| Crystal | System | Method | Remark | Result |
|---|---|---|---|---|
| SiO₂(101) surface (α-cristobalite) bearing 4.9 OH/nm² as single silanols | reaction O-AlMe(OiPr)* + H → O-Al(OiPr)(CH2)* + H2 (hydrogen abstraction by a radical; following O-H* + AlMe2(OiPr) → O-AlMe(OiPr)* + CH4; the grafted Al is bonded to one O and one OH of the surface), 1.63 nm² cell | transition-state theory on ωB97M-V//r2SCAN+rVV10 | not checked against measurements | base-10 logarithm of the per-site rate (s⁻¹, per free site) of barrier crossing from the gas at 1 Torr and 100 °C 0.1; base-10 logarithm of the per-site rate (s⁻¹, per free site) of barrier crossing from the gas at 1 Torr and 200 °C 1.1; base-10 logarithm of the per-site rate (s⁻¹, per free site) of barrier crossing from the gas at 1 Torr and 300 °C 1.7; base-10 logarithm of the per-site rate (s⁻¹, per free site) of barrier crossing from the gas at 1 Torr and 400 °C 2.1 |
| hydrogen-passivated silicon (001) 2×1 surface having SB steps without rebonded edge atoms | reaction SiH4(g) + H* → SiH3* + H2(g) (exchange with a surface group; the molecule's Si atom gives one of its own H atoms to the leaving group, and takes the surface's) at a surface Si atom at a step's edge, 4.73 nm² cell | transition-state theory on ωB97M-V//r2SCAN+rVV10 | not checked against measurements; a lower path may exist | base-10 logarithm of the per-site rate (s⁻¹, per free site) of barrier crossing from the gas at 1 Torr and 400 °C -11.3; base-10 logarithm of the per-site rate (s⁻¹, per free site) of barrier crossing from the gas at 1 Torr and 600 °C -7.3; base-10 logarithm of the per-site rate (s⁻¹, per free site) of barrier crossing from the gas at 1 Torr and 800 °C -4.8; base-10 logarithm of the per-site rate (s⁻¹, per free site) of barrier crossing from the gas at 1 Torr and 1000 °C -3.0; log10(k/s⁻¹) from the adsorbed state at 400 °C -4.4 |
| H-covered Si(001)-2×1 | reaction Si2H6(g) + H* → SiH3* + SiH4(g) (exchange with a surface group; the two bonds swap partners) at a surface Ge atom next to Ge, 2.36 nm² cell | transition-state theory on RPBE//r2SCAN+rVV10 | not checked against measurements | base-10 logarithm of the per-site rate (s⁻¹, per free site) of barrier crossing from the gas at 1 Torr and 400 °C -16.3; base-10 logarithm of the per-site rate (s⁻¹, per free site) of barrier crossing from the gas at 1 Torr and 600 °C -11.8; base-10 logarithm of the per-site rate (s⁻¹, per free site) of barrier crossing from the gas at 1 Torr and 800 °C -8.9; base-10 logarithm of the per-site rate (s⁻¹, per free site) of barrier crossing from the gas at 1 Torr and 1000 °C -6.9 |
| Ge(111) surface with F termination | reaction H2(g) + F* → H* + HF(g) (exchange with a surface group; the two bonds swap partners) at a surface Ge atom, 1.25 nm² cell | transition-state theory on rev-vdW-DF2//r2SCAN+rVV10 | not checked against measurements | base-10 logarithm of the per-site rate (s⁻¹, per free site) of barrier crossing from the gas at 1 Torr and 300 °C -9.1; base-10 logarithm of the per-site rate (s⁻¹, per free site) of barrier crossing from the gas at 1 Torr and 400 °C -7.2; base-10 logarithm of the per-site rate (s⁻¹, per free site) of barrier crossing from the gas at 1 Torr and 500 °C -5.7 |
| β-Si₃N₄(0001) terminated with 6.0 NH₂ and 6.0 NH groups per nm² | reaction N-SiH2Cl* + N2H4 → N-SiH2(NHNH2)* + HCl (co-reactant's ligand exchange; following N-H* + SiH2Cl2 → N-SiH2Cl* + HCl; the grafted Si is bonded to one NH of the surface), 1.50 nm² cell | transition-state theory on HSE06-D3(BJ)//r2SCAN+rVV10 | r2SCAN+rVV10 missed its lab check on barriers; the products lie above the transition state | base-10 logarithm of the per-site rate (s⁻¹, per free site) of barrier crossing from the gas at 1 Torr and 100 °C -1.6; base-10 logarithm of the per-site rate (s⁻¹, per free site) of barrier crossing from the gas at 1 Torr and 200 °C -1.2; base-10 logarithm of the per-site rate (s⁻¹, per free site) of barrier crossing from the gas at 1 Torr and 300 °C -0.9; base-10 logarithm of the per-site rate (s⁻¹, per free site) of barrier crossing from the gas at 1 Torr and 400 °C -0.7; log10(k/s⁻¹) from the adsorbed state at 100 °C 4.8; log10(k/s⁻¹) from the adsorbed state at 200 °C 6.1 |